Computed values

At the r2SCAN on r2SCAN+rVV10 geometries level, the reaction Ti-O + H2O → Ti-OH + H-O of one molecule with one Ti-O bond in amorphous-phase TiSi2O6 (single 1.75 Å bond picked for low TS energy, attacked Ti 4-fold coordinated by O, leaving O 2-fold coordinated by Ti, bond angle at that O 99°) (remark: barely checked against measurements; a learned potential made the glass; other bonds change too; probably about 0.2 eV too low, to judge by coupled cluster on molecules; the search is unsure in glasses with a metal; the attacked bond doesn't fully break; counted from a lower form of the glass) shows an energy of the transition state with respect to the separated reactants (free molecule and glass) of -0.15 eV.
At the LC-ωPBE-D3(BJ)/SMD//B3LYP-D4 with no outer waters level, [TiO(C2O4)(OH)2]2- + C2H2O4 = [Ti(C2O4)2(OH)2]2- + H2O (aqueous) (ligand, in any protonation state: oxalate) (remark: not checked against measurements, and ωB97M-V/SMD's mean absolute error on binding constants is 8.1 log units) shows a log10 equilibrium constant (25 °C) of 17.0.
At the CCSD(T)//ωB97X-D3(BJ) level, the gas-phase ion-pair formation e⁻ + InMe2(PH3) → InMe(PH3)⁺ + CH3⁻ + e⁻ (remark: not checked against measurements) shows a thermodynamic threshold (T = 0 K) of 7.98 eV.
At the r2SCAN meta-GGA level, the point defect F_i in ordered Hf0.5Zr0.5O2 (P21) (chemically ordered alloy) (remark: the guest may have taken a host atom's site) shows a distance between F and its nearest neighbor Zr in the +2 charge state of 2.20 Å.
At the ωB97M-V//ωB97X-D3(BJ) level, dissociative electron ionisation of an isolated Ga(OH)3 molecule into Ga(OH)2⁺, neutral OH and 2 outgoing electrons (remark: not checked against measurements) shows a thermodynamic threshold (T = 0 K) of 12.06 eV.
At the LAK on r2SCAN geometries level, a Zn atom (bonded to 4 O; 2.67 Å from the defect) at an O vacancy holding one H (charge -1; as H on metal; the missing O was bonded to 1 Ga and 2 Zn; nearest metals Ga at 1.8 Å, Zn at 2.0 Å, Zn at 2.7 Å, Ga at 3.0 Å and Ga at 3.3 Å) in amorphous InGaZnO4 (cooled at 3 K/ps) (remark: such values missed their lab check; a learned potential made the glass; metals trap two of the electrons, and in HSE06 such forms are almost never as stable as charge +1; includes a lasting rearrangement of the glass) shows a ⁶⁷Zn quadrupolar coupling constant C_Q of -19.0 MHz.
At the HSE06-D3//r2SCAN+rVV10 level, acetic acid (CH3COOH) on pristine In0.5Ga0.5As(110) (non-dissociative adsorption, θ = 0.69 nm⁻²) (remark: the same calculation in r2SCAN+rVV10 missed its lab check; the alloy is an ordered stand-in) shows an E_slab+ads − E_slab − E_ads,free of -1.06 eV.
At the PBEsol ΔSCF on r2SCAN+rVV10 geometries level, a Cl atom (in Cl4MoO; bonded to Mo, and to Hf of the surface) of reacted MoOCl4 (split into Cl3MoO (on O) and Cl (on Hf)) on amorphous HfO2 with a surface OH density of 6.7 nm⁻² (adsorbed at an areal density of 0.84/nm²) (remark: not checked against measurements; one small patch, and a learned potential made the glass; other products may be lower) shows a chemical shift ΔE_b of the chlorine 2p3/2 binding energy relative to chlorine bonded to molybdenum in MoOCl4 vapour of -2.98 eV.
According to B2GP-PLYP-D3(BJ)//ωB97X-D3(BJ), the gas-phase dissociation PH(iPr) → PH + iPr (remark: not checked against measurements) has a bond dissociation energy D_0 of 2.60 eV.
At the optB88-vdW//rev-vdW-DF2 level, cyclo[CH2CH2CH2CHCH] adsorbed on Ru(10-11) (remark: the same calculation in rev-vdW-DF2 missed its lab check on binding energies) shows a harmonic Gibbs free energy of adsorption at 10 Pa and 200 °C of -0.40 eV, a harmonic Gibbs free energy of adsorption at 10 Pa and 300 °C of -0.12 eV and a harmonic Gibbs free energy of adsorption at 10 Pa and 400 °C of 0.15 eV.
At the PBEsol on HSE06 geometries level, the point defect Ta_i in Si (charge +2, spin 3/2, about Td symmetry, nucleus: Ta with 10 Si at 2.49 to 2.79 Å, part of the defect and with the most spin) (remark: transition-metal guests' couplings missed their lab check; sensitive to the k-mesh; much of the isotropic part may be the PAW potential's error; the PAW potential made test molecules' isotropic parts too large; the orbital term is left out, and may be large; the isotropic part lacks core polarization) shows an isotropic hyperfine coupling constant of ¹⁸¹Ta of -34.2 MHz.
At the scalar-relativistic ωB97M-V level, a two-atom system of uncharged Ar and Mo in free space (lowest-energy state found, with respect to the isolated atoms) (remark: not checked against measurements) shows an interaction energy at a separation of 1.2 Å of 55.96 eV, an interaction energy at a separation of 1.3 Å of 38.01 eV, an interaction energy at a separation of 1.4 Å of 25.99 eV, an interaction energy at a separation of 1.5 Å of 17.81 eV, an interaction energy at a separation of 1.6 Å of 12.19 eV and an interaction energy at a separation of 1.8 Å of 5.756 eV.
At the PBE0-D3(BJ)//ωB97X-D3(BJ) level, gaseous SiF3O (name: trifluorosiloxy radical) (remark: not checked against measurements) shows a vertical ionization energy of 13.49 eV, a VEA of 3.53 eV, an adiabatic EA of 4.29 eV and a first VDE of the corresponding monoanion of 5.04 eV.
According to transition-state theory on optB88-vdW//r2SCAN+rVV10, the reaction MoCl5 → MoCl4* + Cl* at a full inhibitor layer of (dimethylamino)trimethylsilane (bound by SiMe3(NMe2) + H* → SiC3H9* + C2H7N; 2.7 per nm²) on amorphous WO3 with 4.1 OH per nm² (a model of tungsten's native oxide) (1.46 nm² cell, gas at 10 Pa) (remark: not checked against measurements; a higher saddle may lie on the way; a surface atom is drawn up, over an unknown barrier; an unconfirmed saddle; one patch of a glass that a learned potential made; with estimated vibrations) has a log10 of the reverse rate constant in s⁻¹ at 400 °C of 5.0.
At the CCSD(T)//ωB97X-D3(BJ) level, the gas-phase dissociative ionization e⁻ + LaOF → LaF + O⁺ + 2 e⁻ (remark: not checked against measurements) shows a thermodynamic threshold (T = 0 K) of 20.85 eV.
According to HSE06+D3(BJ)//r2SCAN+rVV10, a 2-atom Ir cluster on monolayer 1T-PtSe2 (unreacted with the surface) (remark: the same calculation in r2SCAN+rVV10 missed its lab check; rests on an intact structure that is metastable against reacting with the surface; the flat form isn't level) has an energy of the heaped or upright form less the flat-lying form of 0.32 eV.
At the rev-vdW-DF2 on r2SCAN+rVV10 geometries level, the reaction Al-O + H2S → Al-SH + H-O of one molecule with one Al-O bond in amorphous-phase Al2O3 (one bond chosen as representative, 1.77 Å long, coordination 5 O at the attacked Al and 3 Al at the leaving O, angles to the bond at that O 127° and 130°) (remark: the same calculation in r2SCAN+rVV10 missed its lab check on reaction energies; a learned potential made the glass; other bonds change too; the search is unsure in glasses with a metal; the molecule falls apart with no barrier; the attacked bond doesn't fully break; includes a lasting rearrangement of the glass) shows a reaction energy relative to the gas-phase molecule and the pristine glass (negative = exothermic) of 3.85 eV.
According to r2SCAN+rVV10, the layered Ruddlesden-Popper perovskite Sr3Ti2O7 ((001) film clamped to the lattice of LaNiO3, space group Ccce, the ideal Ruddlesden-Popper cell's axes a ≤ b) (remark: not checked against measurements) has a lattice parameter a of 3.806 Å, a unit cell parameter b of 3.806 Å, a lattice parameter c of 20.652 Å, a V per formula unit of 149.55 Å3 and a mean bridging-anion bond angle between neighbouring octahedra of 172.9 degrees.
At the PBE0-D3(BJ)//ωB97X-D3(BJ) level, the gas-phase ion-pair dissociation e⁻ + Ge(O)H2 → Ge(O)H⁺ (rearranged) + H⁻ + e⁻ (remark: not checked against measurements) shows a thermodynamic threshold (T = 0 K) of 7.85 eV.
At the r2SCAN on r2SCAN+rVV10 geometries level, 2H-phase MoSe2 (P63/mmc) with 3.12% Ta-for-Mo substitution (dopant concentration 5.0×10²⁰ cm⁻³) (layered bulk crystal, periodic neutral dopants, pristine r2SCAN+rVV10 cell, no SOC) (remark: not checked against measurements) shows a band velocity renormalization v/v_undoped at the Fermi surface (corrected for Brillouin-zone folding) of 0.96, a Bloch spectral weight of the unfolded band at the Fermi level E_F of 77 %, a Ta contribution to the band at the Fermi level of 5.1 % and a contribution of the replaced host atom to the band at the Fermi surface before doping of 2.2 %.
According to ωB97X-D3(BJ), the reactant complex of the gas-phase ligand exchange Ru(CH3)Cp(CO)2 + AlH3 → RuHCp(CO)2 + AlH2(CH3) (singlet) has a S_rel (298 K, 1 bar, separated reactants as zero) of -139.6 J/(mol K) and a q_Hirshfeld (first reactant fragment) of 0.21 e.
At the transition-state theory on rev-vdW-DF2//r2SCAN+rVV10 level, the etch step (*O)3Si(OCH3) + HF(g) → (*O)2SiF(OCH3) + *OH (HF breaking the Si-O back bond) on (101)-oriented α-cristobalite SiO2 with 4.9 single surface silanol groups per square nanometer (1.63 nm² surface cell) (remark: r2SCAN+rVV10 missed its lab check on barriers) shows a log10 of the reaction rate per free site in s⁻¹ from the gas phase at 1 Torr and 250 °C of -5.9, a log10 of the reaction rate per free site in s⁻¹ from the gas phase at 1 Torr and 600 °C of -2.6, a log10 k (k in s⁻¹, reaction from the adsorbed state, 25 °C) of -12.9, a log10 k (k in s⁻¹, reaction from the adsorbed state, 250 °C) of -1.9 and a log10 k (k in s⁻¹, reaction from the adsorbed state, 600 °C) of 3.9.
At the r2SCAN meta-GGA level, P at the Ru(0001)/β-Si3N4(0001) coincidence interface (optimal segregation site, A = 1.58 nm² per solute, coincidence lattice of 25:3 surface meshes, azimuthal rotation 30°, Si3N4 strained by 2.6% and 2.6%) (remark: an idealized interface, with no sites tried inside the Si3N4) shows a shortest P-Ru distance from the solute of 2.43 Å, a shortest P-N distance from the solute of 3.33 Å, a net Bader charge of the P solute of -0.28 e and a V_Voronoi of the P solute of 14.5 Å3.
According to HISS, oxygen vacancy in amorphous In–Zn–O (In:Zn = 1:3) (site-averaged) (remark: a learned potential made the glass; not checked against measurements) has a minimum one-hop energy barrier for vacancy migration, charge +2 of 0.62 eV.
According to optB88-vdW//rev-vdW-DF2, the reaction 2/3 AlH3(N(CH3)3)(g) + 1/2 [NiCl2]2(g) → Ni(s) + 2/3 AlCl3(g) + 2/3 N(CH3)3(g) + H2(g) (remark: this method missed its lab check, putting depositions too far uphill) has an E_elec(products) − E_elec(reactants) of -2.79 eV, a Δ_rG at 200 °C, p_i = 1 bar for every gas of -3.35 eV, a Δ_rG at 300 °C, p_i = 1 bar for every gas of -3.45 eV and a Δ_rG at 400 °C, p_i = 1 bar for every gas of -3.56 eV.
At the PBEsol on r2SCAN geometries level, Rh_i in amorphous SiO2 (+3 charge state, Fermi level at the middle of the gap, averaged over supercells using the most stable site in each) (remark: not checked against measurements; a learned potential made the glass; this method may prefer other sites) shows an insertion energy relative to bulk Rh of 10.30 eV and a solution energy relative to a free Rh atom of 3.63 eV.
At the ωB97M-V//ωB97X-D3(BJ) level, the gas-phase dissociation BEtCl2 → BCl2 + C2H5 (remark: not checked against measurements) shows a bond dissociation energy D_0 of 4.47 eV.
According to HSE06 hybrid DFT, the point defect H_i in zircon-type HfSiO4 (ground-state configuration in each charge state) (remark: not checked against measurements) has a relaxation volume for q = -1, E_F at the VBM of 2.8 Å3, a V_rel (q = -1, E_F = CBM) of -1.1 Å3, a dE_f/dε_∥ ((001) biaxial strain, tension positive, charge state -1, E_F = E_VBM) of 20 meV/%, a strain derivative of the defect formation energy for uniaxial stress along [100] (tensile strain positive), charge state -1, E_F at the VBM, minimum over defect orientations of -13 meV/% and a maximum strain derivative of the defect formation energy over orientations, uniaxial tension along [100], charge state -1, Fermi level at the VBM of 33 meV/%.
According to r2SCAN+rVV10//PBE0-D3(BJ), the gas-phase reaction CH3C(CH2)OH → CH2CCH2 + H2O (remark: not checked against measurements) has a reaction enthalpy at 298 K of 127.9 kJ mol⁻¹.
At the PBEsol on r2SCAN+rVV10 geometries level, Hf in place of Al at the 180° domain wall on (21-30) in wurtzite AlN (an IDB* with a kink every 2½ cells, whose step moves those kinks, charge +1, one defect per 123 Å² of wall) (remark: not checked against measurements; uncorrected for its images' field, which can attract the wall) shows a trapping energy of the defect at the domain wall, positive if attractive of 0.060 eV and an absolute energy difference between the two domains of 0.000 eV.
At the RPBE//rev-vdW-DF2 level, AlClI2* → AlI2* + Cl* on Al/Ni-terminated NiAl(110) shows a transition-state energy relative to the gas-phase reactant of -0.38 eV.
At the RPBE ΔSCF on r2SCAN+rVV10 geometries level, a C atom (bonded to H and 2 C, and to Ir of the surface) of intact adsorbed acetylacetone (enol) on Ir(111) with a quarter monolayer of O adsorbed at fcc hollows in a (2×2) pattern (adsorbed at an areal density of 0.98/nm²) (remark: not checked against measurements; a bond of the surface opens) shows a core-level C 1s binding-energy shift (relative to C bonded to H and 2 C in gaseous Hacac, after adding the adsorbate-free surface's work function) of -1.13 eV.